{"compound": "amorphous InGaZnO4 with a low mass density of 5.24 g cm⁻³", "system": "O atom (bonded to 2 In and 1 Zn at 1.96 to 2.12 Å), pristine, quenched model 1", "method": "r²SCAN", "remark": "such values missed their lab check; a learned potential made the glass", "¹⁷O C_Q [MHz]": 4.85, "electric field gradient asymmetry parameter": 0.50}